Calculated properties

optB88-vdW//rev-vdW-DF2 predicts that the reaction Ta((CH3)3CN)(N(CH3)2)(NH2)* + H* → Ta((CH3)3CN)(NH2)* + HN(CH3)2* on N-terminated ε-TaN(10-11) (remark: this method puts whole depositions too far uphill) has a reaction energy (each species adsorbed separately) of 0.85 eV. r2SCAN+rVV10//rev-vdW-DF2 predicts that the reaction Ru(cymene)(chd)* + O* → Ru(cyclo[C(CH(CH2)(CH3))CHCHC(CH3)CHCH])(chd)* + OH* on Ru(10-15) (chd: 1,3-cyclohexadiene, cymene: p-cymene) (remark: this method puts whole depositions too far uphill) has a reaction energy (each species adsorbed separately) of 0.42 eV.